Computed values

LaYScTl9 in P3m1
functional: LAK
remark: doubtful: it includes the strain energy of another functional's geometry
mixing energy relative to La2ScTl9 and Y2ScTl9 in the P-3m1 structure: -0.338 meV/atom